{"formula": "Al3Ni2", "sg": "P-3m1, No. 164", "case": "Ir dissolved, rich limits set by the pure elements or spontaneous vacancies, ignoring other compounds", "xc": "PBEsol on r2SCAN geometries", "remark": "the same calculation in r2SCAN missed its lab check", "activation energy for Ni-vacancy-mediated diffusion at equilibrium under Ni-rich conditions, referenced to the most stable site [eV]": 5.02, "activation energy for Ni-vacancy-mediated diffusion at equilibrium under Al-rich conditions, referenced to the most stable site [eV]": 3.46}